First-principles data

PBEsol, fully quasi-harmonic predicts that Au2HfAl (Fm-3m) has a direction-averaged CLTE (PBEsol, full QHA, T = 300 K) of 13.8 ×10⁻⁶ K⁻¹.